Within HSE06 hybrid DFT, the (010) surface of Sc3CoCu2 in Cmmm (13.4 Å film) is found to have a total magnetic moment per atom of 0.00 μ_B/atom.
Nb<sub>Ga</sub> in hexagonal gallium phosphide (substitution level 1/18) was studied in DFT (PBEsol), where its substitution energy E<sub>sub</sub> equals 1.91 eV.
Within DFT (PBEsol), Sb<sub>Nb</sub> in L21 NbCo<sub>2</sub>Al (substitution level 1/8) is found to have a substitution energy E<sub>sub</sub> of 1.29 eV.
Within EAM (force field), the (11-20) surface plane of Pt-Pd-Au compound PtPd<sub>2</sub>Au in No. 12 (4.2 Å thick film) is found to have a surface energy σ of 1.88 J/m^2.
ordered Zr<sub>0.5</sub>Ti<sub>0.5</sub>O<sub>2</sub>(1 0 0) in No. 113 (9.4 Å thick film) was studied in DFT (PBEsol), where its IP equals 7.45 eV.
Neutral Ga<sub>Al</sub> (site 3 of 3) in ordered In<sub>0.375</sub>Ga<sub>0.25</sub>Al<sub>0.375</sub>P in No. 6 (32-atom cell, μ<sub>i</sub> = μ<sub>i</sub>(pure element)) was studied in DFT-LDA (remark: doubtful: it includes the strain energy of another functional's geometry), where its E<sub>f</sub> equals 0.43 eV.
A neutral Mo vacancy in HfMoAs in P31m (27-atom cell, from the pure elements) was studied in DFT (PBEsol), where its E<sub>f</sub> equals 1.09 eV.
Zr substituting for Sc in ScRhAu2 in P4/mmm (1 in 8) was studied in r2SCAN meta-GGA, where its electronic density of states near the Fermi level (within about 0.4 eV) equals 0.229 states/eV per atom.
bismuth gallium oxide (Bi<sub>3</sub>GaO<sub>6</sub>) in No. 14 was studied in DFT (PBEsol) (remark: without LO-TO splitting), where its ω<sub>max</sub>(Γ) equals 544 1/cm.
Within PET-OMat-S+D3(BJ) (machine-learned potential), the (111) surface of MoCr in Fd-3m (13.8 Å film) is found to have a surface energy σ of 4.01 J/m^2.
A (110) film of Sr2Ir (about 8 Å thick, with Pt for the outermost Ir) was studied in mBEEF, where its vacuum work function equals 2.72 eV.
Within r2SCAN+SOC, ordered YSc<sub>0.75</sub>In<sub>0.25</sub>N<sub>2</sub> in No. 44 is found to have a theoretical largest eigenvalue gap in the neighborhood of the Fermi level of 0.691 eV and a theoretical HOMO-LUMO gap of 0.691 eV.